Calculated properties

Ti₃PtSi₄ [#6] (+1% equibiaxial strain in (001)) was studied in DFT (PBEsol), where its lattice constant a equals 4.973 Å, its lattice constant b equals 3.752 Å, its lattice constant c equals 6.246 Å, its density equals 6.431 g/cm³, its mean distance to the nearest neighbour equals 2.479 Å and its shortest distance from Si to its first shell of neighbours equals 2.443 Å.

Within MACE-MPA-0 (machine-learned potential), Na₂H₈AsPO₁₀ [#6] (at 3 gigapascals) is found to have a volume of 9.9 Å³ per atom.